Computed values

The (Ge_C–N_C) defect complex in cubic diamond (C) (charge 0, spin 1/2, about Cs symmetry, nucleus: C with 4 C at 1.53 to 1.54 Å, 3.72 Å from the atom with the most spin, mean of 2 alike) was studied in HSE06, where its principal ¹³C hyperfine coupling constant of smallest magnitude equals 12.0 MHz, its principal ¹³C hyperfine coupling constant of intermediate magnitude equals 12.2 MHz, its ¹³C hyperfine tensor eigenvalue with the largest absolute value equals 15.8 MHz and its core contribution to A_iso(¹³C) equals -0.77 MHz.
An Ag_Si center in 3C-SiC (F-43m, No. 216) (3C polytype, charge -2, spin 1/2, about C3v symmetry, nucleus: C with 4 Si at 1.87 to 1.91 Å, 2.9 Å from the atom with the most spin, mean of 3 alike) was studied in HSE06, where its principal ¹³C hyperfine coupling constant of smallest magnitude equals 11.6 MHz, its principal ¹³C hyperfine coupling constant of intermediate magnitude equals 11.7 MHz, its ¹³C hyperfine tensor eigenvalue with the largest absolute value equals 21.7 MHz and its core contribution to A_iso(¹³C) equals -3.34 MHz.